Calculated properties

compound & space group & system & functional & result \\
\hline
rhombohedral ordered In$_{0.6}$Ga$_{0.4}$P$_{0.4}$Sb$_{0.6}$ & No. 160 & uniaxial [0001] strain of +1% & DFT (r2SCAN) & length of lattice vector a 4.322 Å; lattice parameter c 53.94 Å; D$_{calc}$ 5.203 g/cc; average nearest-neighbor distance 2.622 Å; shortest Sb nearest-neighbour distance 2.653 Å; d$_{max}$ from Sb to its first coordination shell 2.837 Å \\
tetragonal Cu2 Ti1 & No. 129 & - & DFT (PBEsol) & single-crystal elastic constant C33 208.4 GPa; single-crystal elastic constant C44 89.01 GPa; orientationally averaged unscreened plasma frequency 4.125 eV; Drude plasma frequency for light polarized in the basal plane 4.369 eV; c-axis Drude plasma frequency 3.585 eV; ρ × λ (directional average) 12.56 10⁻¹⁶ Ω m² \\
monoclinic ordered Mg$_{0.25}$Cd$_{0.5}$Zn$_{0.25}$O & No. 6 & - & hybrid DFT (HSE06) & calculated E$_g$ 2.05 eV \\
tetragonal La1 Sb1 Zn2 & No. 123 & - & DFT (PBEsol) & single-crystal elastic constant C13 32.45 GPa; single-crystal elastic constant C33 80.36 GPa; single-crystal elastic constant C44 30.63 GPa; Hill-averaged Poisson ratio 0.262; longitudinal sound speed in the polycrystalline material 3.862 km s⁻¹; transverse elastic wave velocity in the polycrystal 2.193 km s⁻¹ \\